DFT results

1. rubidium silver indium arsenide Rb₂AgInAs₂ (Ibam): r2SCAN+rVV10 volume 28.5 Å³/atom
2. HgPdCl6 (P-31c): r2SCAN+rVV10 volume 25.0 Å³/atom
3. intermetallic BaNiIr₂ (R3m): r²SCAN volume 22.6 Å³/atom
4. intermetallic Sc₂NiPd₅ (Pbam): r²SCAN volume 15.2 Å³/atom
5. intermetallic Mg₃Rh₂IrSn₃ (P6̄2m): r²SCAN volume 17.6 Å³/atom
6. sodium manganese telluride Na₂MnTe₂ (Ibam): r2SCAN+rVV10 volume 28.7 Å³/atom
7. intermetallic Au₂InSn₂ (P2₁/m): r²SCAN volume 23.6 Å³/atom
8. lithium molybdenum bromide Li₅MoBr₈ (Cmmm): r2SCAN+U volume 23.7 Å³/atom
9. intermetallic SrGaSn₂ (C2/c): r²SCAN volume 28.0 Å³/atom
10. intermetallic Ag₂Al₁₃ (P1̄): r²SCAN volume 16.2 Å³/atom
11. CsFeP₄O₁₂ (P2₁): r2SCAN+U volume 14.4 Å³/atom
12. intermetallic Zn₅Ga₆Al (C2/m): r²SCAN volume 16.4 Å³/atom